{"compound": "monoclinic AlIn3S6", "space_group": "Cm, no. 8", "method": "DFT (LDA)", "hole mass (harmonic mean over directions) [m_e]": 1.173}
{"compound": "monoclinic HfSe2Br2", "space_group": "C2/m, no. 12", "method": "r2SCAN+D3(BJ)", "remark": "doubtful", "hole mass (harmonic mean over directions) [m_e]": 1.564}
{"compound": "Cd3Mg2SeTe4", "space_group": "I-4m2", "method": "DFT-PBEsol", "hole mass (harmonic mean over directions) [m_e]": 0.253, "shear modulus (Hill average) [GPa]": 13.60, "Young's modulus (Hill average) [GPa]": 36.73, "elastic constant C11 [GPa]": 64.42, "elastic constant C12 [GPa]": 26.19}
{"compound": "rhombohedral Ba2CN2O", "space_group": "R-3m, no. 166", "method": "DFT-PBEsol", "hole mass (harmonic mean over directions) [m_e]": 1.053, "shear modulus (Hill average) [GPa]": 12.50, "Young's modulus (Hill average) [GPa]": 35.17, "elastic constant C11 [GPa]": 81.83, "elastic constant C12 [GPa]": 49.91}